[PET-OMat-S (machine-learned potential)] tetragonal FeCo2Pd (space group P4mm), (1 1 0) surface plane, 3.7 Å film: specific surface energy = 2.03 J/m²